Simulation summary

Crystal, Symmetry, Method, Formation energy per atom [eV per atom], lab value
ordered HfGeTe0.5Se0.5, P4/nmm, r2SCAN, -0.88, -
Pt2Sb, Cmc2_1, r2SCAN, -0.23, -
BiW3O9, Cmcm, r2SCAN, -2.09, -
Os2LuB3, Cmcm, r2SCAN, -0.52, -
Fe2CoSe4, Cmcm, r2SCAN, -0.30, -
CoNa4O4, P-42_1c, PBE, -1.27, -
TiCrCo2Si2, I-42d, r2SCAN, -0.42, -
PdBa2O4, I4/mmm, r2SCAN, -1.98, -
Li17Fe6N12, I222, r2SCAN, -0.53, -
Ag3SO4, Fm-3m, LDA, -0.97, -
Pd7Mn3O20, P2/m, r2SCAN+U, -0.89, -
Y2MnFe2Si5, P4/mnc, PBEsol, -0.76, -
AgGdCaS3, C2/m, r2SCAN+rVV10, -1.83, -
FePO4, P63, r2SCAN+U, -2.16, FePO4 (phase not stated): formation enthalpy = -1297.5 kJ/mol (298 K)
Cd3NaRbO4, Cm, r2SCAN, -1.28, -
Si2H6ClF, Cm, r2SCAN+D4, -0.59, -